We ran DFT (r2SCAN) on an O vacancy with added H and F near the interface of HfO2/SiO2 on Si(001) (0.1 Å deep in a-SiO2 from interface 1 (top (001) surface of Si)) (remark: one site in one model; not checked against measurements) and found that its ΔE_pass vs. H2 and F2 molecules, Fermi level at the Si midgap (exothermic < 0) is -4.19 eV and its passivation reaction energy (negative if exothermic) from HF (Fermi level at mid-gap of Si) is -1.37 eV.